compound	space group	case	theory	remark	result	experimental value
BaMnAs2O8(1 1 0) surface	C2/m, No. 12	8.9-Å-thick slab	PET-OMat-S (machine-learned potential)	not the ground state	surface energy 0.8 J/m²	-
SrAl4O7	C2/c	Mn substituting for Al (site 1 of 2), 1 in 8	hybrid DFT (HSE06)	-	substitution energy 3.9 eV	-
CoNi2CuAl4	R-3m	neutral Al-on-Ni antisite, 32-atom cell	DFT (r2SCAN)	-	largest shift of a host atom 0.142 Å	-
Heusler MnPd2Sn	-	Ge_Sn, substituted fraction x = 1/8	DFT (r2SCAN)	-	density of states within about 0.4 eV of the Fermi level 0.391 states/eV per atom; spin polarisation near the Fermi level -12.48 %; net spin moment of the cell 34.98 μB; largest spin moment on one atom 4.310 μB	-
AgAl	Fmm2, No. 42	-	DFT-LDA	-	density of states within about 0.4 eV of the Fermi level 0.358 states/eV per atom	-
Hf4NbZn5	P4/mmm	(101) surface, 13.0 Å film	BEEF-vdW	-	work function 4.2 eV	-
rutile WO2(1 0 1) surface	-	7.1-Å-thick slab	DFT (PBEsol)	doubtful: the cells may differ in a second way, such as a distortion that only some of them made, so their differences needn't come from the stated change	surface energy 1.7 J/m²	-
CaMg2Cu2	I4/mmm, No. 139	neutral Ca_Mg, 25-atom supercell	DFT (PBEsol)	-	density of states within about 0.4 eV of the Fermi level 0.486 states/eV per atom	-
TaNb2N3	P-3m1	P substituting for N (site 4 of 4), 1 in 24	DFT (PBEsol)	-	density of states within about 0.4 eV of the Fermi level 0.225 states/eV per atom	-
HfPt2Au(1 1 0) surface	P4/mmm, No. 123	7.3-Å-thick slab	hybrid DFT (HSE06)	-	theoretical band gap 0.0 eV	-
Ti4NbAl11	P4mm, No. 99	neutral V_Al (site 4 of 7), 64-atom supercell	vdW-DF	-	density of states within about 0.4 eV of the Fermi level 0.470 states/eV per atom	-
Ac2SnAt2	-	As_Sn in a sheet, substituted fraction x = 1/7	optB86b-vdW	doubtful	work function 4.1 eV	-
Ti2CoZn(1 1 0) surface	P4/mmm, No. 123	8.5-Å-thick slab	DFT (PBEsol)	-	work function 4.3 eV	-
alpha-GdC2	-	-	DFT (PBEsol)	-	magnetic moment 2.3 μB per atom	-
wolframite-type ZnWO4	-	Pd_Zn, substituted fraction x = 1/4	DFT (r2SCAN)	-	lattice constant a 4.702 Å; lattice constant b 5.768 Å; lattice constant c 4.947 Å; mean distance from the doped site to its 6 nearest neighbours 2.172 Å; change in volume per atom 2.057 %	-
TaSn	P213	(001) surface, 13.5 Å film	DFT (r2SCAN)	-	work function 4.2 eV	-
HfNi4Al3	P4/mmm	neutral Hf vacancy, 32-atom cell	hybrid DFT (HSE06)	-	density of states within about 0.4 eV of the Fermi level 0.405 states/eV per atom	-
CsLiMgS2(1 0 0) surface	I-4m2, No. 119	6.2-Å-thick slab	hybrid DFT (HSE06)	-	surface energy 0.6 J/m²	-
SnO2	Pnma	(001) surface, 5.6 Å film	vdW-DF2	-	ionization energy 8.0 eV	SnO2 (P42/mnm): ionisation energy 8.6 eV
Lu2Cu2In(1 0 0) surface	P4/mbm, No. 127	10.9-Å-thick slab	DFT (r2SCAN)	-	surface energy 1.5 J/m²	-
MgZnSSe	Cm	Li substituting for Zn (site 1 of 3), 1 in 9	DFT (r2SCAN)	doubtful	net spin moment of the cell 0.241 μB; largest spin moment on one atom 0.030 μB	-
Cs2NaMnH6	P-3m1, No. 164	neutral Cs_i, 60-atom supercell	optB88-vdW	-	net spin moment of the cell 11 μB; largest spin moment on one atom 1.898 μB	-
Mg4La2IrCu	Amm2, No. 38	neutral O_i, 24-atom host supercell, chemical potentials taken from the elemental phases	hybrid DFT (HSE06)	doubtful: it includes the strain energy of another functional's geometry	formation energy -4.6 eV	-
tetragonal SrTiO3	I4/mcm, No. 140	Sb_Ti, substituted fraction x = 1/8	hybrid DFT (HSE06)	doubtful	net spin moment of the cell 0.000 μB; largest spin moment on one atom 0.000 μB	-
CoCr2O4	I41/amd, No. 141	Ga_Co, substituted fraction x = 1/4	DFT (PBEsol)	doubtful: the moment doesn't fit the electron count, so bands are partly filled on this k-mesh	net spin moment of the cell 15.82 μB; largest spin moment on one atom 2.781 μB	-
AgIBr2(1 0 0) surface	C2/m, No. 12	7.4-Å-thick slab	PBEsol+D3(BJ)	-	electron affinity 5.1 eV	-
TiV6Mo5(0 1 0) surface	Cmmm, No. 65	6.5-Å-thick slab	DFT (PBEsol)	-	density of states within about 0.2 eV of the Fermi level 1.297 states/eV per atom	-
ordered InGaS2.5Se0.5	C2, No. 5	neutral V_S (site 1 of 3), 30-atom host supercell, chemical potentials taken from the elemental phases	hybrid DFT (HSE06)	doubtful: it includes the strain energy of another functional's geometry	formation energy 1.4 eV	-
ordered CsNa1.5Li0.5As	Pm, No. 6	Mg_Na (next to 3 As, 1 Li and 2 Na), substituted fraction x = 1/12	DFT (r2SCAN)	-	theoretical widest gap near the Fermi level 0.622 eV; theoretical gap between filled and empty levels 0.000 eV	-
ScPt2In(1 1 0) surface	Fm-3m, No. 225	9.2-Å-thick slab	DFT (r2SCAN)	-	density of states within about 0.2 eV of the Fermi level 0.381 states/eV per atom	-
InBi	I4/m, No. 87	-	r2SCAN+D3(BJ)	-	density of states within about 0.4 eV of the Fermi level 0.493 states/eV per atom	-
Nb6WCN6	Cm	O substituting for N (site 3 of 6), 1 in 12	hybrid DFT (HSE06)	-	substitution energy -0.9 eV	-